compound & symmetry & functional & result \\
\hline
Y2Cu2O2SeS & P4mm & r2SCAN meta-GGA & square root of the c-axis mean-square displacement (MSD) of Y at 298 K 0.080 Å; root mean square atomic displacement (Y, ⊥ c, 298 K) 0.073 Å; square root of the c-axis mean-square displacement (MSD) of Cu at 298 K 0.145 Å; root mean square atomic displacement (Cu, ⊥ c, 298 K) 0.140 Å; square root of the c-axis mean-square displacement (MSD) of O at 298 K 0.091 Å; root mean square atomic displacement (O, ⊥ c, 298 K) 0.072 Å \\
BiSbTe & Pnma & r2SCAN+rVV10 & rms vibrational amplitude of Te in the a direction at 298 K 0.114 Å; root mean square displacement (RMSD) of Te along the crystallographic b axis at 298 K 0.104 Å; square root of the c-axis mean-square displacement (MSD) of Te at 298 K 0.136 Å \\
MgGaAlTe2Se2 & P1 & r2SCAN+rVV10 & rms vibrational amplitude of Se in the a direction at 298 K 0.113 Å; root mean square displacement (RMSD) of Se along the crystallographic b axis at 298 K 0.116 Å; square root of the c-axis mean-square displacement (MSD) of Se at 298 K 0.109 Å \\
CsHoSiS4 & P212121 & r2SCAN+rVV10 & rms vibrational amplitude of Cs in the a direction at 298 K 0.211 Å; root mean square displacement (RMSD) of Cs along the crystallographic b axis at 298 K 0.139 Å; square root of the c-axis mean-square displacement (MSD) of Cs at 298 K 0.124 Å; rms vibrational amplitude of Ho in the a direction at 298 K 0.098 Å; root mean square displacement (RMSD) of Ho along the crystallographic b axis at 298 K 0.100 Å; square root of the c-axis mean-square displacement (MSD) of Ho at 298 K 0.110 Å \\
PbZr3O8 & I-42m & r2SCAN meta-GGA & square root of the c-axis mean-square displacement (MSD) of Pb at 298 K 0.091 Å; root mean square atomic displacement (Pb, ⊥ c, 298 K) 0.068 Å; square root of the c-axis mean-square displacement (MSD) of Zr at 298 K 0.066 Å; root mean square atomic displacement (Zr, ⊥ c, 298 K) 0.070 Å; square root of the c-axis mean-square displacement (MSD) of O at 298 K 0.076 Å; root mean square atomic displacement (O, ⊥ c, 298 K) 0.099 Å \\
Cu2MgGeSe4 & I-42m & r2SCAN meta-GGA & square root of the c-axis mean-square displacement (MSD) of Cu at 298 K 0.140 Å; root mean square atomic displacement (Cu, ⊥ c, 298 K) 0.134 Å; square root of the c-axis mean-square displacement (MSD) of Mg at 298 K 0.134 Å; root mean square atomic displacement (Mg, ⊥ c, 298 K) 0.118 Å; square root of the c-axis mean-square displacement (MSD) of Ge at 298 K 0.094 Å; root mean square atomic displacement (Ge, ⊥ c, 298 K) 0.097 Å \\
YVF5 & C2/c & r2SCAN+U & rms vibrational amplitude of Y in the a direction at 298 K 0.072 Å; root mean square displacement (RMSD) of Y along the crystallographic b axis at 298 K 0.079 Å; square root of the c-axis mean-square displacement (MSD) of Y at 298 K 0.079 Å; rms vibrational amplitude of V in the a direction at 298 K 0.074 Å; root mean square displacement (RMSD) of V along the crystallographic b axis at 298 K 0.077 Å; square root of the c-axis mean-square displacement (MSD) of V at 298 K 0.079 Å \\
CuZn2AlTe4 & I-42m & r2SCAN+rVV10 & square root of the c-axis mean-square displacement (MSD) of Te at 298 K 0.101 Å; root mean square atomic displacement (Te, ⊥ c, 298 K) 0.101 Å \\
Nb2Co2AlSb & I-42d & r2SCAN meta-GGA & square root of the c-axis mean-square displacement (MSD) of Nb at 298 K 0.058 Å; root mean square atomic displacement (Nb, ⊥ c, 298 K) 0.058 Å; square root of the c-axis mean-square displacement (MSD) of Co at 298 K 0.060 Å; root mean square atomic displacement (Co, ⊥ c, 298 K) 0.059 Å; square root of the c-axis mean-square displacement (MSD) of Al at 298 K 0.066 Å; root mean square atomic displacement (Al, ⊥ c, 298 K) 0.069 Å \\
GaCrF6 & R-3 & r2SCAN+U & square root of the c-axis mean-square displacement (MSD) of Ga at 298 K 0.068 Å; root mean square atomic displacement (Ga, ⊥ c, 298 K) 0.072 Å; square root of the c-axis mean-square displacement (MSD) of Cr at 298 K 0.065 Å; root mean square atomic displacement (Cr, ⊥ c, 298 K) 0.069 Å; square root of the c-axis mean-square displacement (MSD) of F at 298 K 0.099 Å; root mean square atomic displacement (F, ⊥ c, 298 K) 0.095 Å \\
Zr2Pd2InSb & I-42d & r2SCAN meta-GGA & square root of the c-axis mean-square displacement (MSD) of Zr at 298 K 0.069 Å; root mean square atomic displacement (Zr, ⊥ c, 298 K) 0.069 Å; square root of the c-axis mean-square displacement (MSD) of Pd at 298 K 0.072 Å; root mean square atomic displacement (Pd, ⊥ c, 298 K) 0.072 Å; square root of the c-axis mean-square displacement (MSD) of In at 298 K 0.073 Å; root mean square atomic displacement (In, ⊥ c, 298 K) 0.074 Å \\
CuMnO3 & P-1 & r2SCAN+U & rms vibrational amplitude of Cu in the a direction at 298 K 0.068 Å; root mean square displacement (RMSD) of Cu along the crystallographic b axis at 298 K 0.067 Å; square root of the c-axis mean-square displacement (MSD) of Cu at 298 K 0.063 Å; rms vibrational amplitude of Mn in the a direction at 298 K 0.053 Å; root mean square displacement (RMSD) of Mn along the crystallographic b axis at 298 K 0.054 Å; square root of the c-axis mean-square displacement (MSD) of Mn at 298 K 0.057 Å \\